Relaxed structures from a DFT study of Li on Al's site in GaAlAs2 (P-4m2)

They can include metastable forms and reference structures, such as a clean host or a free molecule. Learned potentials proposed many of the starting structures, and made any amorphous part.

A periodic cell (Al11As24Ga12Li), relaxed in DD-RSH-CAM:
48
Lattice="-4.0142 -8.0284 -5.6691 4.0142 -8.0284 5.6691 -8.0284 4.0142 5.6691" pbc="T T T"
Al -6.014 -6.017 -2.903
Li -2.026 -6.02 -2.839
As -2.021 -12.03 -1.443
As -6.017 -8.002 -1.422
As -2.018 -8.02 -1.361
As -6.022 -4.029 -1.435
As -2.014 -3.99 -1.352
Ga -0.023 -15.994 -0.01
Ga -0.032 -12.107 -0.001
Ga -8.031 -8.007 -0.016
Ga -4.003 -8.042 0.009
Ga -0.021 -8.048 -0.003
Ga -4.015 -3.992 -0.002
Ga -0.011 -3.981 -0.005
Ga -7.997 -3.942 0.011
As -0.006 -10.078 1.429
As -8.019 -5.996 1.436
As -4.032 -6.015 1.443
As 0 -6.011 1.421
As 0.01 -1.952 1.448
As 0.022 -14.054 1.478
As -4.04 -10.06 1.455
As -8.086 -1.996 1.491
As -4.018 -1.97 1.455
Al -2.008 -10.046 2.824
Al -10.023 -5.957 2.831
Al -2.007 -6.015 2.814
Al -6.06 -1.998 2.783
Al -2 -1.985 2.831
Al -6.039 -10.038 2.852
Al -6.026 -6.026 2.859
As -2.017 -8.024 4.215
As 2.002 -8.043 4.218
As -6.04 -3.997 4.242
As -2.018 -4.007 4.229
As -6.033 0.009 4.245
As -6.024 -12.044 4.269
As -6.032 -8.04 4.268
Ga -0.011 -8.029 5.635
Ga -3.993 -8.096 5.675
Ga -4.03 -4.014 5.653
Ga -0.012 -4.012 5.653
As -4.023 -6.034 7.084
As -0.034 -6.024 7.095
As -4.017 -1.999 7.093
Al -6.027 -6.078 8.478
Al -2.032 -6.01 8.503
Al -6.03 -2.001 8.474
